DFT results

r²SCAN predicts that the (11-20) surface of hexagonal GaNiPtSc (#187) (4.1 Å thick film) has a mean distance to the nearest neighbour of 2.493 Å, a distance between the film's outermost nuclei of 2.149 Å and a shortest distance between two atoms of 2.425 Å. GGA-PBEsol predicts that the (010) surface of monoclinic strontium tellurate (SrTeO4) (#13) (6.0 Å thick film) has an electron affinity of 3.72 eV. GGA-PBEsol predicts that the (100) surface of orthorhombic GePd4 (#65) (4.0 Å thick film) has a surface energy of 1.51 J/m². r2SCAN+D3(BJ)-ATM predicts that a neutral lanthanum vacancy defect (site 2 of 2) in triclinic LaOSr (#2) (supercell of 36 atoms) has a density of states within about 0.4 eV of the Fermi level of 0.800 states/eV per atom.